Computed values

InTe, 2D slab / DFT-PBE / ionization energy 5.4 eV
L12-ordered AgCu<sub>3</sub>, -2% (001) biaxial strain / rVV10 (remark: doubtful) / ⟨v<sub>F</sub>⟩ 8.357 10⁵ m/s
InAg (P3m1, No. 156), +2.4% biaxial strain in (0001), no Poisson relaxation / DFT-r2SCAN / mean nearest-neighbour distance 2.959 Å / d<sub>min</sub>(In–first shell) 2.980 Å / distance from In to its farthest first-shell neighbor 3.297 Å
CoMoS2Se2, sheet, +1.5% uniaxial strain in its plane, at right angles to a shortest lattice vector / DFT-PBEsol / magnetization M 0.2 μ_B/atom
Nb<sub>2</sub>PbBa<sub>3</sub>O<sub>9</sub> (P6<sub>3</sub>/mmc, No. 194), -1% (0001) biaxial strain / DFT-PBEsol / lattice constant a 5.906 Å / length of lattice vector c 16.24 Å / crystallographic density D<sub>x</sub> 6.425 g/cm^3 / mean nearest-neighbour distance 2.149 Å / d<sub>min</sub>(O–first shell) 1.875 Å / distance from O to its farthest first-shell neighbor 2.145 Å
MoW<sub>2</sub>O<sub>9</sub> (Cmmm, No. 65), +0.8% (100) biaxial strain / DFT-PBE / strain energy per atom 2.509 meV per atom / average in-plane stress (tensile positive) 3.559 GPa
AlGa<sub>5</sub>N<sub>6</sub> (P3m1, No. 156), +2.4% biaxial strain in (0001), no Poisson relaxation / PET-OMAD-S (machine-learned potential) / strain energy per atom 17.79 meV per atom / average in-plane stress (tensile positive) 9.923 GPa
Si<sub>6</sub>Ge<sub>5</sub>C (Cm, No. 8) / DFT (LDA) (remark: doubtful: it includes the strain energy of another functional's geometry) / formation enthalpy 0.1 eV atom⁻¹
MoW<sub>2</sub>S<sub>4</sub>Se<sub>2</sub>, 2D slab / DFT-r2SCAN (remark: doubtful) / ionization energy 6.0 eV
Bi<sub>2</sub>Te<sub>3</sub> (R-3m, No. 166), -1.6% (0001) biaxial strain / HSE06@PBE / calculated minimum direct band gap 0.621 eV [expt.: unstrained Bi2Te3 (R-3m): smallest direct gap = 0.18 eV]
NaAuC2N2 (R-3) / LAK (remark: doubtful) / directionally averaged hole effective mass (harmonic mean) 0.475 mₑ
Al<sub>2</sub>S<sub>2</sub>Te (I4<sub>1</sub>md, No. 109) / DFT (LDA) (remark: doubtful) / CBM effective mass 0.67 mₑ
ZnSn<sub>2</sub>O<sub>3</sub> (Cmme, No. 67) / DFT-PBE (remark: doubtful: it includes the strain energy of another functional's geometry) / formation enthalpy -1.2 eV atom⁻¹
ZrSn<sub>2</sub>S<sub>5</sub>Se (P3m1, No. 156), cell parameters taken from Sn<sub>2</sub>PtS<sub>5</sub>Se / rev-vdW-DF2 / directionally averaged hole effective mass (harmonic mean) 0.689 mₑ
HfMoN2 (P-6m2), -3% biaxial strain in the (0001) plane / DFT-PBE (remark: without LO-TO splitting) / highest phonon wavenumber at q = 0 (without LO–TO splitting) 683 1/cm
AlGa<sub>3</sub>P<sub>4</sub> (Cm, No. 8) / r2SCAN+D3(BJ) / calculated electronic band gap 1.9 eV